Simulation summary

Calculations on an O atom (bonded to 3 In; 3.12 Å from the defect) at interstitial H (charge +1; as a hydroxyl; nearest metals In at 2.5 Å, In at 2.6 Å, In at 2.6 Å, In at 3.0 Å and In at 3.4 Å) in In2O3 with an amorphous structure with r²SCAN (remark: such values missed their lab check; a learned potential made the glass) yield a quadrupole coupling C_Q of ¹⁷O of -5.27 MHz and a field-gradient asymmetry η of 0.59.
Calculations on an O atom (bonded to 1 Ga and 2 Zn; 3.38 Å from the defect) at interstitial H (charge +1; as a hydroxyl; nearest metals Zn at 2.3 Å, Zn at 2.4 Å, Zn at 2.4 Å, Ga at 2.6 Å and Zn at 3.1 Å) in a-Ga-Zn-O (cation ratio Ga:Zn = 1:5) with HSE06 on r2SCAN geometries (remark: such values missed their lab check; a learned potential made the glass; includes a lasting rearrangement of the glass) yield a quadrupole coupling C_Q of ¹⁷O of 4.80 MHz.
Calculations on the band of the skeletal bend at Mo bonded to five F and three Rh (mixed with the skeletal bend at Rh bonded to F and 9 Rh; skeletal bend at Rh bonded to F, Mo and 9 Rh; the lower in wavenumber of 2 such; one mode per cell) at the reacting site after the step MoF6 → MoF5* + F* on adsorbate-free Rh(111) (1.0 nm² cell) with r2SCAN+rVV10 (remark: not checked against measurements; the product may have lower forms) yield an infrared intensity (per cell, field normal to the surface) of 0.0 km/mol.
With r2SCAN+rVV10, we obtain for a C atom (bonded to 2 H, O and C; C-O 1.45 Å, C-C 1.51 Å; one of 2 alike) of intact adsorbed Si(OEt)4 on bare (0001) β-Si3N4 (coverage 0.67 per nm²) (remark: the surface is metastable, as it has a lower form; partly dissociated, with a bond stretched by over 18%) a bond length C-H of 1.09 Å and a height above the adsorbate-free surface's top heavy atom of 2.1 Å.